monoclinic GeSiP2 [Cm, No. 8], 2D sheet, N = 2 layers by PBE0@PBE -> computed smallest direct gap 2.252 eV